DFT results

r2SCAN+SOC run on LaY2In9 [P4/mmm, tetragonal], Sn at the In position (site 3 of 4), on 1 of 18 sublattice sites (remark: doubtful: it includes the strain energy of another functional's geometry) finished: ΔE_sub = 0.1 eV